{"compound": "RbMg2TlBi2", "space_group": "P4mm", "method": "r2SCAN+rVV10", "formation energy from the elements [eV per atom]": -0.41}